Within LAK on r2SCAN geometries, an O atom (bonded to 3 In; 3.97 Å from the defect) at an O vacancy holding one H (charge -1; as H on metal; the missing O was bonded to 3 In and 1 Ga; nearest metals In at 1.9 Å, In at 2.0 Å, Ga at 2.1 Å, In at 2.7 Å and Ga at 3.7 Å) in amorphous In-Ga oxide (In:Ga = 3:1) (remark: such values missed their lab check; a learned potential made the glass; it may ionize in a larger cell; metals trap two of the electrons, and in HSE06 such forms are almost never as stable as charge +1) is found to have a C_Q(¹⁷O) of 4.35 MHz.